We ran r2SCAN on a Mg atom occupying an In lattice site (3-fold site) in Ba2AgIn2 (C2/m, no. 12) (sublattice concentration 1/12) and found that its density of states N(E) averaged over approximately E_F ± 0.4 eV is 0.551 states/eV per atom.
When CrB4 (Immm, no. 71) is calculated with optB88-vdW, the density of states N(E) averaged over approximately E_F ± 0.4 eV is 0.145 states/eV per atom.
When an Au atom occupying a Pd lattice site (next to 10 Pd and 2 Sn) in Pd5Sn (R32, no. 155) (sublattice concentration 1/20) is calculated with HSE06, the density of states N(E) averaged over approximately E_F ± 0.4 eV is 0.413 states/eV per atom.
When TaTiCo6 (Pmm2, no. 25) is calculated with r2SCAN+rVV10 (remark: doubtful), the density of states N(E) averaged over approximately E_F ± 0.4 eV is 0.781 states/eV per atom, the spin polarisation in the vicinity of the Fermi level is -47.48 % and the maximum local spin moment is 1.614 μ_B.
When In substituting for Ga in Ca3GaO (Pm-3m) (1 in 8) is calculated with PBEsol, the density of states N(E) averaged over approximately E_F ± 0.4 eV is 0.563 states/eV per atom.
We ran HSE12 on a P atom occupying a C lattice site (site 1 of 7) in Nb2W2Mo3C7 (P3m1, no. 156) (dopant: P, 14.3%) and found that its density of states N(E) averaged over approximately E_F ± 0.4 eV is 0.233 states/eV per atom.
We ran PBEsol on an Al atom occupying a Sn lattice site in ordered Sn0.25Ge0.75 (R-3m, no. 166) (sublattice concentration 1/8) and found that its density of states N(E) averaged over approximately E_F ± 0.4 eV is 0.133 states/eV per atom.
We ran HSE06 on a neutral Cu-on-Sn antisite in PdCuSn (I4/mmm, no. 139) (30-atom host supercell) and found that its density of states N(E) averaged over approximately E_F ± 0.4 eV is 0.316 states/eV per atom.
We ran HSE06 on Cl substituting for Se (site 1 of 3) in TaW3S2Se6 (Pmm2) (1 in 12) and found that its density of states N(E) averaged over approximately E_F ± 0.4 eV is 0.179 states/eV per atom.
When a neutral Hf monovacancy in HfPTe (C2/m, no. 12) (30-atom host supercell) is calculated with HSE06, the density of states N(E) averaged over approximately E_F ± 0.4 eV is 0.249 states/eV per atom.
When a neutral Se-on-Pt antisite (next to 3 Se and 3 Te) in PtSeTe (P-3m1, no. 164) (36-atom host supercell) is calculated with HSE06+D3(BJ), the density of states N(E) averaged over approximately E_F ± 0.4 eV is 0.260 states/eV per atom.
When ZrPt2Se4Te2 (P3m1, no. 156) is calculated with rVV10, the density of states N(E) averaged over approximately E_F ± 0.4 eV is 0.296 states/eV per atom.